Calculations on palladium at the silicon position (Pd_Si) in zinc-blende Ge0.5Si0.5 (F-43m, no. 216) (ordered model, charge q = 0) with r²SCAN (remark: rough, as its electronic state depends on the k-points; rough, as an atom is too loosely held to be harmonic) yield a stretching force constant between Pd and Ge (the nearest Ge) of 7.7 eV/Å², a stretching force constant between Pd and Ge (the 2nd nearest Ge) of 7.0 eV/Å², a stretching force constant between Pd and Ge (the 3rd nearest Ge) of 6.5 eV/Å² and a stretching force constant between Pd and Ge (the 4th nearest Ge) of 5.8 eV/Å².